Computed values

When Sr<sub>2</sub>Pd<sub>2</sub>Ga (Fdd2) is calculated with HSEsol, the electronic density of states near the Fermi level (within about 0.4 eV) is 0.414 states/eV per atom.
We ran MACE-MPA-0 (machine-learned potential) on Zr<sub>8</sub>MnNi (C2/m) (1/1 superlattice) and found that its incompressibility is 97 GPa.
When TaFe<sub>2</sub>Ni<sub>2</sub>Zn (Imm2) (1/1 superlattice) is calculated with LDA (remark: doubtful), the Voigt–Reuss–Hill shear modulus is 101.0 GPa, the Young's modulus E in the Hill approximation is 268.1 GPa, the maximum zone-centre phonon frequency ω<sub>max</sub> of the modelled cell is 438.8 cm^-1, the ν<sub>VRH</sub> is 0.327, the v<sub>L</sub> (polycrystal) is 5.855 km s⁻¹ and the transverse wave speed c<sub>T</sub> in a polycrystalline solid is 2.970 km s⁻¹.
When TaMoC<sub>2</sub> (P-6m2) (2/2 superlattice) is calculated with r²SCAN, the heat of formation is -0.25 eV atom⁻¹.